| Crystal | Space group | Case | Functional | Result |
|---|---|---|---|---|
| HfTiTa2Ge2 | No. 107 | Nb_Ta defect, 1 in every 10 substituted | PET-MAD-S 1.6 (machine-learned potential) | substitution energy E_sub -0.2 eV |
| WSnS2Te2 | P1 | - | r²SCAN | electronic density of states near the Fermi level (within about 0.4 eV) 0.288 states/eV per atom |
| MgZnGa6 | No. 123 | neutral V_Ga defect (next to 8 Ga and 4 Mg), cell size N_atoms = 32 | PBEsol | average displacement of first-nearest-neighbor atoms away from the defect site -0.070 Å; maximum host-atom displacement 0.344 Å |
| NbCuAl | I4mm | (110) surface, 4.1 Å film | PBEsol | surface energy γ 1.9 J m⁻² |
| Ir7Rh | No. 225 | - | r²SCAN | electronic density of states near the Fermi level (within about 0.4 eV) 0.951 states/eV per atom |
| YLF (yttrium lithium fluoride) | - | (101)-oriented surface, t_film = 9.3 Å | HSE06 | mean nearest-neighbor separation 1.953 Å; extent of the slab's atomic coordinates along the surface normal 8.853 Å; shortest interatomic distance d_min 1.817 Å |
| SiGe5C4 | No. 8 | - | PET-OMat-S (machine-learned potential) | longitudinal wave speed c_L in a polycrystal 7.255 km/s; transverse elastic wave velocity in the polycrystal 4.488 km/s; elastic Debye temperature θ_D 618.5 K |
| lutetium pyrosilicate (Lu2Si2O7) | No. 11 | neutral V_O defect (site 5 of 5), 44-atom simulation cell, with respect to the elemental phases | PBEsol | formation energy E_f 5.8 eV |